| Compound | System | Functional | Remark | r_min(Nb-Nb) within the cluster [Å] | Distance to the nearest surface N atom [Å] | Q_Bader of the cluster [e] | net spin magnetisation of the cluster by Hirshfeld partitioning [μB] | Cluster adhesion energy referenced to the unrelaxed gas-phase cluster in its supported shape (positive means bound) [eV] |
|---|---|---|---|---|---|---|---|---|
| supported Nb_4 cluster on bare c-TaN(100) with a distorted substrate | lowest in energy among the flat-lying isomers | DFT-PBEsol | a soft, vacancy-free slab, unlike the real crystal | 2.57 | 2.03 | 1.07 | 0.0 | 13.12 |